Simulation summary

At the DFT (r2SCAN) level, an electron trapped by its own lattice distortion in At4GeO12 (space group P-1) shows an E_trap of 0.60 eV, a depth of the level below the bottom of the conduction band of 2.06 eV, a structural distortion energy ΔE_dist of 1.46 eV and an activation energy for hopping of 0.50 eV.
According to DFT (r2SCAN), an electron trapped by its own lattice distortion in Bi2O10Se3 (space group C2/c) has an E_trap of 1.80 eV, a depth of the level below the bottom of the conduction band of 3.89 eV, a structural distortion energy ΔE_dist of 2.09 eV and an activation energy for hopping of 1.09 eV.
According to r2SCAN+rVV10, a self-localized hole in Au2BaS4Sn (space group C2221) (remark: no self-trapped carrier was found) has an E_trap of 0.00 eV.
According to DFT (r2SCAN), a self-localized hole in CaIn2P2 (space group P63/mmc) (remark: no self-trapped carrier was found) has an E_trap of 0.00 eV.
At the r2SCAN+rVV10 level, a self-localized hole in AsIn2P (space group I-42d) (remark: no self-trapped carrier was found) shows an E_trap of 0.00 eV.
According to r2SCAN+rVV10, a self-trapped electron in HfSe3 (space group P21/m) (remark: no self-trapped carrier was found) has an E_trap of 0.00 eV.
At the r2SCAN+rVV10 level, a self-localized hole in HgSe3Zn2 (space group Cc) (remark: no self-trapped carrier was found) shows an E_trap of 0.00 eV.
At the r2SCAN+rVV10 level, an electron trapped by its own lattice distortion in F2OPt (space group Pca21) (remark: no self-trapped carrier was found) shows an E_trap of 0.00 eV.
At the r2SCAN+rVV10 level, an electron trapped by its own lattice distortion in Bi2Ca2Se5 (space group P-3m1) (remark: no self-trapped carrier was found) shows an E_trap of 0.00 eV.
At the DFT (r2SCAN) level, a self-trapped electron in Cd2BeO3 (space group Cmc21) (remark: no self-trapped carrier was found) shows an E_trap of 0.00 eV.
According to DFT (r2SCAN), a self-localized hole in baddeleyite-type niobium(V) oxynitride (remark: no self-trapped carrier was found) has an E_trap of 0.00 eV.
According to r2SCAN+rVV10, a self-trapped hole in AgZnGaTe3 (space group Cm) (remark: no self-trapped carrier was found) has an E_trap of 0.00 eV.